First-principles data

amorphous Al2O3 with 7.2 OH per nm², reaction O-H* + MoCp2H2 → O-MoH2(C5H5)* + CpH (MoCp2H2 = bis(cyclopentadienyl)dihydridomolybdenum) at a full inhibitor layer of acetic acid (bound by AcOH + OH* → C2H3O2* + H2O; 5.4 per nm²), less one molecule per cell,, 1.11 nm² cell; optB88-vdW//r²SCAN+rVV10 (remark: not checked against measurements; a higher saddle may lie on the way; an unconfirmed saddle; one patch of a glass that a learned potential made; the reference layer relaxed to a lower form; the slab has a lower form); ETS relative to the separated reactants 2.87 eV; ΔE‡ (from the adsorbed state) 3.85 eV; ΔETS, inhibited minus uninhibited surface, each at its best site 2.55 eV
gaseous vinyltrimethylsilane (SiMe3(vinyl)), C atom (bonded to H, C and Si), isolated molecule; r²SCAN on r²SCAN+rVV10 geometries; C Bader charge (ground state) -0.63 e; q_Bader(C) with the core hole (hole charge included) -1.41 e
V_O defect in the interface region of a-HfO2 on a-InGaZnO4, a-InGaZnO4 side, 4.1 Å from interface 2, local coordination 1 Ga + 3 In; HSE06 (remark: one site in one model); net spin magnetic moment in charge state +1 1 μB; minimum Ga-In distance across the vacancy (q = +1) 3.15 Å; maximum Hirshfeld spin moment on a single atom (In), charge state +1 0.19 μB
tantalum metal in Im-3m, #229, [1-11] step on the (110) surface, non-reconstructed (5 4 -1) vicinal slab, 1 ML step height, 12.1 Å terrace width; RPBE on rescaled PBEsol geometries (remark: the same calculation in r2SCAN+rVV10 missed its lab check); energy to form one repeat length of step edge 452 meV; step energy per unit length 156.2 meV/Å
Nb in place of one Si atom 0.5 Å below the Si-terminated tetragonal MoSi2(112) surface, Nb relaxes off the site; rev-vdW-DF2; vertical offset of Nb above the highest atoms of the clean substrate 0.30 Å; off-site displacement of Nb 1.21 Å; distance between Nb and the closest Si atom 2.54 Å; distance between Nb and the closest Mo atom 2.70 Å; AIM atomic charge q_Nb 0.74 e; Δr_max (host atoms) 0.94 Å
gaseous RuHCl, name: chlorohydridoruthenium; ωB97M-V//ωB97X-D3(BJ) (remark: the singlet is spin-contaminated, so the true gap may differ much; a ground state's spin is unsure); singlet energy relative to the quintet (without ZPE) 0.28 eV
amorphous In-Ga-Zn oxide (In:Ga:Zn = 1:4:1), Zn atom (bonded to 5 O; 3.47 Å from the defect) at an O vacancy (charge 0; the missing O was bonded to 3 Ga; nearest metals Ga at 1.5 Å, Ga at 1.7 Å, Ga at 2.3 Å, Ga at 3.1 Å and Zn at 3.1 Å); HSE06 on r²SCAN geometries (remark: such values missed their lab check; a learned potential made the glass); ⁶⁷Zn NQCC (C_Q) -15.9 MHz
atomic Cl adsorbed on bare Ru(0001), coverage 0.99 per nm²; r²SCAN+rVV10; total Bader charge summed over the adsorbate atoms, net of nuclear charge -0.48 e; ΔΦ_ads -0.07 eV; adsorbate spin magnetic moment from Hirshfeld partitioning (absolute value) 0.00 μB